Cu2CaAs2 [P-3m1, #164] by LDA => density of states within about 0.4 eV of the Fermi level 0.639 states/eV per atom
AgTl2CrCl6 [C2/m], (010) surface, 6.9 Å film by PET-OMat-S (machine-learned potential) => surface energy 0.14 J/m2
ZrSi2 [C2/c], Sr substituting for Zr, 1 in 10 by PBEsol => density of states within about 0.4 eV of the Fermi level 0.217 states/eV per atom
Hf6Al2N [Fm-3m] by PBEsol => density of states within about 0.4 eV of the Fermi level 0.780 states/eV per atom
Cd3Mg3S4Te2 [P3m1, #156], Br_Te (next to 3 Cd and 1 Mg), substitution level 1/8 by r2SCAN (remark: doubtful) => substitution energy 0.06 eV
TaZr3Se8 [C2/m, #12] by HSE06+D3(BJ) (remark: doubtful: it includes the strain energy of another functional's geometry) => formation energy -1.34 eV/atom
Sn12CuAu6 [R-3, #148] by r²SCAN+rVV10 => calculated band gap 0.00 eV
Ca6Ba [R-3, #148] by PBEsol => density of states within about 0.2 eV of the Fermi level 1.423 states/eV per atom
Ba6PtS5 [C2/m] by r²SCAN+rVV10 (remark: doubtful) => mean electron effective mass 1.29 m_e
Sr2Pd6Ge3 [P31m], K substituting for Sr, 1 in 6 by PBEsol => substitution energy 2.11 eV
GeO, two-dimensional (2D) nanosheet by HISS => calculated widest gap near the Fermi level 4.110 eV, calculated gap between filled and empty levels 4.110 eV
Al6Ga3InAs6Sb4 [C2, #5] by HSE06 => calculated band gap 1.46 eV
Pt3Nb2S8Se2 [P-3m1, #164], Bi_Se, substitution level 1/6 by r²SCAN+D3(BJ) => substitution energy 0.85 eV
TiPd2 [I4/mmm], As substituting for Pd, 1 in 18 by r²SCAN+D3(BJ) => density of states within about 0.4 eV of the Fermi level 0.509 states/eV per atom
Rh4Ru4Mn4SiGe3 [P-43m, #215] by PBEsol => volume 13.1 Å³/atom
PtCaGe [P2_13, #198] by PBEsol => lattice constant a 6.432 Å
AuTi3N [Cmcm, #63] by MS0 => density of states within about 0.4 eV of the Fermi level 0.683 states/eV per atom
Au5Ag2Al [Pbam], (100) surface, 14.0 Å film by r2SCAN (remark: doubtful: it includes the strain energy of another functional's geometry) => surface energy 0.98 J/m2
BiBaS2F [P4/nmm, #129], (100) surface, film 10.5 angstroms in thickness by LDA => ionization energy 4.73 eV
BiAgCsCl6 [C2, #5], (100) surface, film 3.6 angstroms in thickness by r²SCAN+rVV10 => surface energy 0.23 J/m2
Cd3HgZn2Te6 [Pm], Cl substituting for Te (next to 1 Cd and 3 Zn), 1 in 12 by LDA (remark: doubtful: it includes the strain energy of another functional's geometry) => substitution energy 0.37 eV
RuIrCo4 [Amm2], (010) surface, 6.5 Å film by HSE06 => calculated band gap 0.00 eV
AgYSr2Se4 [P2/m, #10], neutral Se_i, 32 atoms per supercell, pure elements as reference by r2SCAN => formation energy 1.03 eV
MoW4Ge5Si5 [P1, #1], As_Ge (next to 2 Ge, 3 Si and 5 W), substitution level 1/10 by HSE06 => density of states within about 0.4 eV of the Fermi level 0.130 states/eV per atom
InCuAu3 [P2_1/c, #14], (001) surface, film 8.3 angstroms in thickness by LDA => calculated band gap 0.00 eV
Cu3AsTe4 [Pmn21], Pb substituting for As, 1 in 4 by BEEF-vdW (remark: doubtful: it includes the strain energy of another functional's geometry) => substitution energy -0.42 eV
Heusler Fe2MnSi, Pb_Si, substitution level 1/8 by HSE03 (remark: doubtful: the result may owe much to the strain of another method's geometry) => density of states within about 0.4 eV of the Fermi level 0.509 states/eV per atom, spin polarisation near the Fermi level -43.46 %, net spin moment of the cell 66.12 μB, largest spin moment on one atom 3.452 μB
VTi2Ge6 [C222, #21], (001) surface, film 6.7 angstroms in thickness by PBEsol => density of states within about 0.2 eV of the Fermi level 1.044 states/eV per atom
IrTiO4 [Pmn2_1, #31], neutral Ti_Ir, 48 atoms per supercell, pure elements as reference by HSE06 (remark: doubtful: it includes the strain energy of another functional's geometry) => formation energy -7.29 eV
Pt2Bi2O7 pyrochlore by r2SCAN => lattice constant a 10.42 Å; vs measured: a = 10.36 Å (face-centred cubic)
Sn2GaInSrBa2 [P1, #1] by MACE-MPA-0 (machine-learned potential) => shear modulus (Hill average) 15.25 GPa, Young's modulus (Hill average) 38.60 GPa, highest zone-centre vibration of the computed cell 173.5 cm⁻¹, energy of mixing from Ba3InGaSn2 and Sr3InGaSn2 in the Imm2 structure 10.47 meV/atom, Poisson's ratio (Hill average) 0.266, longitudinal speed of sound in a polycrystal 3.021 km/s
La2GeI2 [R-3m, #166], As_Ge, substitution level 1/7 by vdW-DF (remark: doubtful) => net spin moment of the cell 0.126 μB, largest spin moment on one atom 0.008 μB